Calculated properties

DFT-PBEsol predicts that PbSrZr2O6 (P4/mmm) (remark: doubtful) has a harmonic average of the effective mass of holes over crystal directions of 1.505 m_0. DFT-PBE predicts that a two-dimensional crystal of Pb3GeSSe2Te (+0.75% uniaxial strain along a shortest lattice vector) has a harmonic average of the effective mass of holes over crystal directions of 0.264 m_0, a strain energy per atom of 0.247 meV per atom and a uniaxial membrane stress (negative in compression) of 0.238 N/m. DFT-PBE predicts that GeSi5 (Cmc21) has a harmonic average of the effective mass of holes over crystal directions of 0.284 m_0. AM05 predicts that a two-dimensional crystal of InS (remark: doubtful) has a harmonic average of the effective mass of holes over crystal directions of 4.898 m_0. DFT-PBEsol predicts that InAl3P2As2 (Pmm2) (+3% biaxial strain in the (010) plane, other dimensions held) has a harmonic average of the effective mass of holes over crystal directions of 0.209 m_0, a strain energy per atom of 21.28 meV per atom and an average in-plane stress (σxx + σyy)/2 (tensile > 0) of 4.712 GPa. DFT-PBE gives AlAs (-1.6% biaxial strain in the (110) plane) a harmonic average of the effective mass of holes over crystal directions of 0.235 m_0, a strain energy per atom of 5.539 meV per atom and an average in-plane stress (σxx + σyy)/2 (tensile > 0) of -2.344 GPa. PW91 gives monoclinic GaInCu2O4 (P2/m) a harmonic average of the effective mass of holes over crystal directions of 1.232 m_0. DFT-PBEsol gives trigonal Ga2InP2As (P3m1) a harmonic average of the effective mass of holes over crystal directions of 0.121 m_0. WC gives SiO2 (P6222) (+2.4% biaxial strain in the (10-10) plane) (remark: doubtful) a harmonic average of the effective mass of holes over crystal directions of 2.485 m_0. PBE+D3 gives orthorhombic SiSe2 (Ibam) (-1.2% uniaxial strain along [001]) a harmonic average of the effective mass of holes over crystal directions of 1.420 m_0, a strain energy per atom of 1.106 meV per atom and an applied uniaxial stress (σ > 0 for tension) of -1.009 GPa. DFT (LDA) predicts that tetragonal Sn3CdO4 (P4mm) (on the lattice of MgSn3O4) (remark: doubtful: the gap is so narrow that the bands may be inverted) has a harmonic average of the effective mass of holes over crystal directions of 0.768 m_0. GFN1-xTB (tight binding) predicts that monoclinic W4S3Se4Te (Cm) (+0.8% uniaxial strain along [010]) (remark: doubtful: it relaxed to a cell whose proportions differ from the given one's by over 8%) has a harmonic average of the effective mass of holes over crystal directions of 0.729 m_0, a strain energy per atom of 0.679 meV per atom and an applied uniaxial stress (σ > 0 for tension) of 1.476 GPa.